Computed values

| Crystal | Symmetry | Functional | Result |
|---|---|---|---|
| Cs2MgGe | Cmcm | HSE06 | theoretical band gap 0.5 eV |
| PbGeS₄ (010) | P2₁/c, monoclinic | r²SCAN | ionization potential 6.5 eV |
| MgIn₄Sn₂Te₅I₄ | P3m1, trigonal | r²SCAN | formation energy -0.6 eV per atom |
| LiGaAl₂O₂N₂ | P2₁, monoclinic | r²SCAN | mean electron effective mass 0.36 electron masses |